DFT results

We ran transition-state theory on r2SCAN+rVV10 on the reaction MoO2Cl2 → MoO2Cl* + Cl* at a full inhibitor layer of aniline (bound by aniline → aniline*; 1.8 per nm²), less one molecule per cell, on Pt(111) (clean surface) (1.67 nm² cell, gas at 10 Pa) (remark: not checked against measurements; the product can fall back, so it assumes a further step that takes 1 s; with estimated vibrations) and found that its common logarithm of the net per-site reaction rate in s⁻¹ at 250 °C, competition from other reactions ignored is 1.9, its common logarithm of the net per-site reaction rate in s⁻¹ at 400 °C, competition from other reactions ignored is 1.6 and its common logarithm of the net per-site reaction rate in s⁻¹ at 550 °C, competition from other reactions ignored is 0.4. We ran r2SCAN meta-GGA on Rh2B (Pnma) (r2SCAN structure, axes b < a < c) and found that its Fermi velocity averaged over the Fermi surface is 2.75 ×10⁵ m/s. We ran LAK on LiIr (P-6m2) (r2SCAN structure) and found that its Sharvin conductance per unit area through the (0001) plane is 0.0726 ×10¹⁵ S/m², its Sharvin conductance per unit area through the (10-10) plane is 1.13 ×10¹⁵ S/m², its Sharvin conductance per unit area through the (11-20) plane is 1.19 ×10¹⁵ S/m² and its Sharvin conductance per unit area through the (10-11) plane is 1.00 ×10¹⁵ S/m². When SiH3Cl(a) → SiH2Cl(a) + H(a) on the (110) face of CsCl-prototype RuSi terminated by both Ru and Si is calculated with harmonic transition-state theory on RPBE//rev-vdW-DF2 (remark: it probably has a faster way to split), the log10 of the forward rate constant in s⁻¹ at 200 °C is 9.9, the log10 of the forward rate constant in s⁻¹ at 300 °C is 10.5, the log10 of the forward rate constant in s⁻¹ at 400 °C is 11.0, the log10 of the reverse reaction rate per site in s⁻¹ at unit coverages and 300 °C is 10.0 and the log10 γ at 300 °C, γ = reaction probability per gas-surface collision is 0.0. When the isolated neutral Te–I diatomic system (lowest electronic state found, the interaction energy over the bare nuclei's repulsion) is calculated with scalar-relativistic r2SCAN (remark: not checked against measurements), the screening function χ at an internuclear separation of 1.4 Å is 0.00240, the screening function χ at an internuclear separation of 1.5 Å is 0.00177, the screening function χ at an internuclear separation of 1.6 Å is 0.00128, the screening function χ at an internuclear separation of 1.8 Å is 0.000607, the screening function χ at an internuclear separation of 2 Å is 0.000217 and the screening function χ at an internuclear separation of 2.2 Å is 3.26e-06. We ran r2SCAN + Boltzmann transport with a constant mean free path on hexagonal Mg2Ni (r2SCAN structure) (remark: this method missed its lab check; the mean Hall coefficient's sign depends on the scattering that is assumed; the bands' parts of the mean Hall coefficient nearly cancel, so unequal scattering could change even its sign) and found that its normal Hall coefficient at 295 K (low field along a, negative for n-type conduction) is -0.953 ×10⁻¹⁰ m³/C, its 295 K low-field ordinary Hall coefficient (B along c, electrons negative, holes positive) is -2.72 ×10⁻¹⁰ m³/C and its low-field ordinary Hall constant at 295 K, averaged over field directions (positive if hole-like) is -1.54 ×10⁻¹⁰ m³/C. When polar orthorhombic (Pca21) HfO2 with Be on 6.25% of the cation sites and compensating vacancies on 3.12% of the O sites (stress-free, one quasi-random Hf30Be2O62 cell, uniform polarization reversal with the polar and spacer layers swapping roles) is calculated with HSE06 on r2SCAN+rVV10 geometries (remark: not checked against measurements; may be too low, as this method's own top may lie elsewhere; another path to the same state is lower), the barrier height for polarization switching is 34.7 meV per formula unit. When a regular Al-O bond near the interface of amorphous Al2O3 on β-Ga2O3(-201) (1.7 Å into the amorphous Al2O3 from interface 1, total charge 0, reaction: among the atoms of Al-O + H2, a step that breaks Al-O and forms Al-H) is calculated with RPBE (remark: one path at one site in one model; a more direct path may be much lower; an end point may not be fully relaxed; the path dips below its start; not checked against measurements), the forward barrier height is 0.28 eV. We ran r2SCAN+rVV10 on one HCl molecule in organosilicate glass (SiCOH) with 25% of its bridges as Si-CH2-Si (Si32C16O48H32 model) (at one cell's lowest site, centred 2.78 Å from the nearest atom of the undisturbed glass, closest contact H to O 1.92 Å) (remark: not checked against measurements; the glass is a bond-switching model) and found that its ΔE_sol (free gas → dissolved state, negative if exothermic) is -0.51 eV and its ZPE correction to the solution energy is 0.05 eV. When gaseous RuCpH(CO) (name: carbonyl(cyclopentadienyl)hydridoruthenium) is calculated with ωB97M-V//ωB97X-D3(BJ), the change in cation energy upon geometry optimization from the neutral structure is -0.46 eV and the negative-ion energy change on relaxing from the neutral's geometry is -0.30 eV. When a Zn atom (bonded to 4 O; 3.19 Å from the defect) at interstitial H (charge -1; as a hydroxyl; nearest metals Zn at 2.5 Å, Zn at 2.5 Å, Zn at 2.7 Å, In at 2.9 Å and Zn at 3.1 Å) in In-Zn-O in the amorphous phase (In:Zn at. ratio 1:2) is calculated with r2SCAN meta-GGA (remark: such values missed their lab check; a learned potential made the glass; it may ionize in a larger cell; metals trap two of the electrons, and in HSE06 such forms are almost never as stable as charge +1; includes a lasting rearrangement of the glass), the C_Q(⁶⁷Zn) is 28.4 MHz and the electric-field-gradient (EFG) asymmetry η is 0.71. When the isolated neutral Fe–Te diatomic system (lowest electronic state found, relative to the separate atoms) is calculated with scalar-relativistic MP2 (remark: not checked against measurements), the interaction energy at a separation of 0.7 Å is 645.5 eV, the interaction energy at a separation of 0.8 Å is 397.8 eV, the interaction energy at a separation of 0.9 Å is 252.3 eV, the interaction energy at a separation of 1 Å is 161.4 eV, the interaction energy at a separation of 1.3 Å is 40.88 eV and the interaction energy at a separation of 1.4 Å is 25.61 eV. When 1H-NbS2 monolayer, free-standing, with one top-side S point vacancy and one Ta atom is calculated with rev-vdW-DF2 (remark: not checked against measurements), the ΔE‡ for passage through the sheet from the most stable site is 1.72 eV. We ran r2SCAN meta-GGA on an O atom (bonded to 2 In and 1 Ga; 2.95 Å from the defect) at an O vacancy (charge 0; the missing O was bonded to 3 In and 1 Ga; nearest metals In at 2.1 Å, In at 2.1 Å, Ga at 2.2 Å, In at 2.4 Å and In at 2.6 Å) in amorphous In-Ga-Zn oxide (In:Ga:Zn = 3:1:1) (remark: such values missed their lab check; a learned potential made the glass; it may ionize in a larger cell) and found that its ¹⁷O quadrupole coupling constant (C_Q) is 4.02 MHz and its electric-field-gradient (EFG) asymmetry η is 0.26. When Y4PdGa12 (Im-3m, No. 229) (r2SCAN structure) is calculated with DFT (PBEsol), the Sharvin conductance per unit area through the (001) plane is 0.280 ×10¹⁵ S/m², the Sharvin conductance per unit area through the (110) plane is 0.278 ×10¹⁵ S/m² and the Sharvin conductance per unit area through the (111) plane is 0.282 ×10¹⁵ S/m². When gaseous TiF2Cl (name: chlorodifluorotitanium) is calculated with B2GP-PLYP-D3(BJ)//ωB97X-D3(BJ) (remark: not checked against measurements), the adiabatic ionisation energy is 9.19 eV and the vertical electron affinity is 1.02 eV.